r2SCAN run on hexagonal B2Li3Mg2Zr2 in #187 finished: incompressibility = 44 GPa
r2SCAN run on Co2VGa in Fm-3m finished: mass per unit volume = 8.47 g/cm³, formation energy with respect to competing phases = -101 meV atom⁻¹, cohesive energy of the solid = 4.56 eV per atom, electronic DOS g(EF) = 0.28 per eV per atom
r2SCAN run on tetragonal BaHg2Sn2 in #139 finished: heat of formation = -0.43 eV per atom
r2SCAN+U run on monoclinic MoO3Sr in #11 finished: heat of formation = -2.63 eV per atom; vs measured: MoO3Sr (Pm-3m): formation enthalpy -306 kcal/mol (298 K)